Calculations on GdB12 (Fm-3m) with r2SCAN yield a states at the Fermi level per eV per atom of its element (Gd 5d) of 0.21, a states at the Fermi level per eV per atom of its element (Gd 4f) of 0.045 and a states at the Fermi level per eV per atom of its element (B 2p) of 0.060. With r2SCAN, we obtain for intermetallic NiPt$_4$Zn$_3$ (I4/mmm, #139) an electrons per atom (filled shells, Ni 3d) of 8.7, a band centre from the Fermi level (filled shells, Ni 3d) of -2.05 eV, an electrons per atom (filled shells, Pt 5d) of 9.2, a band centre from the Fermi level (filled shells, Pt 5d) of -3.42 eV, an electrons per atom (filled shells, Zn 3d) of 10 and a band centre from the Fermi level (filled shells, Zn 3d) of -7.38 eV. With r2SCAN+rVV10, we obtain for C$_{13}$H$_{11}$N$_3$O$_7$ (P2$_1$, #4) a mean Bader basin volume (C) of 10.0 Å³, a mean Bader basin volume (H) of 4.6 Å³, a mean Bader basin volume (O) of 16.2 Å³ and a mean Bader basin volume (N) of 8.7 Å³. Calculations on TiSeS (P2/m) with r2SCAN+rVV10 yield a permittivity at 633 nm (ε1) of 2.2 and a permittivity at 633 nm (ε2) of 15. With r2SCAN, we obtain for intermetallic Pd$_2$Cu$_2$Zn$_3$ (C2/m, #12) an electrons per atom (filled shells, Pd 4d) of 9.6, a band centre from the Fermi level (filled shells, Pd 4d) of -3.26 eV, an electrons per atom (filled shells, Cu 3d) of 9.8, a band centre from the Fermi level (filled shells, Cu 3d) of -2.96 eV, an electrons per atom (filled shells, Zn 3d) of 10 and a band centre from the Fermi level (filled shells, Zn 3d) of -7.51 eV. With r2SCAN, we obtain for intermetallic Sc$_2$MgZn$_8$ (Immm, #71) a states at the Fermi level of 0.37 per eV per atom. With r2SCAN, we obtain for Cr2VTe4 (C2/m) an elastic constant (C11) of 76.6 GPa, an elastic constant (C12) of 32.0 GPa, an elastic constant (C13) of 24.5 GPa, an elastic constant (C22) of 103 GPa, an elastic constant (C23) of 40.6 GPa and an elastic constant (C33) of 105 GPa. With r2SCAN, we obtain for intermetallic HfZn$_3$ (Pm-3m, #221) a formation energy of -0.22 eV/atom. Calculations on intermetallic Ca$_3$Cu$_8$Ag (R3m, #160) with r2SCAN yield a mean Bader charge (Ca) of 1.31 e, a mean Bader charge (Cu) of -0.44 e and a mean Bader charge (Ag) of -0.38 e. Calculations on intermetallic La$_3$CoAg (Pnma, #62) with r2SCAN yield a mean Bader charge (La) of 1.00 e, a mean Bader charge (Co) of -1.60 e and a mean Bader charge (Ag) of -1.41 e. Calculations on Sr2Pt3CuSi4 (P-4m2) with r2SCAN yield an interband ε2 (0.5 eV) of 68, an interband ε2 (0.75 eV) of 51, an interband ε2 (1 eV) of 33, an interband ε2 (1.25 eV) of 25, an interband ε2 (1.5 eV) of 19 and an interband ε2 (2 eV) of 12. With r2SCAN+rVV10, we obtain for Cs$_2$VAt$_5$ (Fmm2, #42) a nearest neighbours (V–At) of 2.66 Å and a nearest neighbours (Cs–At) of 3.97 Å. Calculations on potassium barium oxide (K$_6$BaO$_4$) (P6$_3$mc, #186) with r2SCAN yield an electrons per atom (filled shells, K 3p) of 6.0, a band centre from the valence band top (filled shells, K 3p) of -13.57 eV, an electrons per atom (filled shells, Ba 5p) of 5.9, a band centre from the valence band top (filled shells, Ba 5p) of -10.67 eV, an electrons per atom (filled shells, O 2p) of 5.4 and a band centre from the valence band top (filled shells, O 2p) of -0.57 eV. With HSE06, we obtain for cesium neptunium selenide (CsNpSe$_2$) (P6$_3$/mmc, #194) a calculated band gap of 1.32 eV. With HSE06, we obtain for copper gallium fluoride (CuGaF$_5$) (Immm, #71) a calculated least direct gap of 4.73 eV. With r2SCAN, we obtain for MgRu2O6 (P-31m) a formation energy of -1.48 eV/atom. With r2SCAN, we obtain for CuInHfSeS$_2$ (Cmcm, #63) (remark: elastically unstable) an elastic constant (C44) of -3.9 GPa, an elastic constant (C55) of 31.6 GPa and an elastic constant (C66) of 16.1 GPa. With r2SCAN+rVV10, we obtain for potassium neptunium hafnium selenide (K$_2$Np$_2$HfSe$_6$) (C2/m, #12) an electron density of states mass of 0.47 m_e, an effective density of conduction states at 300 K of 8e+18 per cm³, a distance to the next conduction band of its spin of 0.22 eV, a distance to the conduction bottom of the other spin of 0.31 eV, a hole mass of 0.73 m_e and a hole density of states mass of 0.91 m_e. Calculations on K$_2$Sb$_2$Se$_3$S (P1, #1) with r2SCAN+rVV10 shifted to the HSE06 gap yield a refractive index at long wavelengths of 2.57, an electronic permittivity of 6.63, a refractive index at 589 nm of 3.01, a birefringence at long wavelengths of 0.647, a birefringence at 589 nm of 0.966 and an onset of direct absorption at 1 per μm of 2.03 eV. Calculations on Mg4Ga5Al2 (P2/m) with r2SCAN yield an elastic constant (C46) of 0.2 GPa. Calculations on InGaGeF$_6$ (P3m1, #156) with r2SCAN+rVV10 yield a field gradient Vzz (In) of -9.24 ×10²¹ V/m², a field gradient's asymmetry (In) of 0.00, a quadrupole coupling size (In) of 173 MHz, a highest NQR line (In) of 28.8 MHz, a field gradient Vzz (Ga) of 3.21 ×10²¹ V/m² and a field gradient's asymmetry (Ga) of 0.00. Calculations on C13H19NO2 (P-1) with r2SCAN+rVV10 yield a mean Bader charge (C) of 0.22 e, a mean Bader charge (H) of 0.05 e, a mean Bader charge (O) of -1.23 e and a mean Bader charge (N) of -1.36 e. Calculations on CsScSnI6 (P312) with r2SCAN+rVV10 yield an electron mass (in the ab plane) of 18 m_e and an electron mass (along c) of 36 m_e. Calculations on intermetallic V$_4$WMo (F-43m, #216) with r2SCAN yield a plasma frequency of 4.44 eV, a rms Fermi velocity of 4.64 ×10⁵ m/s and a resistivity times mean free path of 12.4 ×10⁻¹⁶ Ω m². With r2SCAN, we obtain for intermetallic AuSn$_2$ (I4/mcm, #140) an interband ε2 (3 eV) of 11 and an interband ε2 (5 eV) of 3.3. Calculations on BiPaSe4 (P2/m) with HSE06 yield a calculated band gap of 2.02 eV. With r2SCAN, we obtain for nickel molybdenum telluride (Ni$_3$MoTe$_4$) (P-43m, #215) an elastic constant (C11) of 75.1 GPa, an elastic constant (C12) of 30.9 GPa and an elastic constant (C44) of 18.8 GPa. With r2SCAN, we obtain for intermetallic TaIrZn$_2$ (Pmmn, #59) a permittivity at 633 nm (ε1) of 5.5 and a permittivity at 633 nm (ε2) of 23. Calculations on inverse spinel magnesium orthotitanate (Imma, #74) with r2SCAN yield a distance to the next valence band of 0.00 eV. With r2SCAN, we obtain for intermetallic TiNi$_4$Rh (P6/mmm, #191) a unscreened plasma energy of free electrons of 3.70 eV, a least unscreened plasma energy over polarisations of 3.02 eV, a lowest plasmon of 11.76 eV, a sunlight absorbed by an opaque piece of 34 %, a daylight through a 10 nm film of 12 % and a width of hyperbolic range of 0.00 eV. With r2SCAN, we obtain for intermetallic MgTi$_2$Pt$_3$ (P4/mmm, #123) a sizes of spin moments (with spin-orbit coupling, Ti) of 0.57 μB. Calculations on Y3Mg3CuAgAl (P-6) with r2SCAN yield an electrons per atom (filled shells, Al 3p) of 2.9 and a band centre from the Fermi level (filled shells, Al 3p) of -1.60 eV.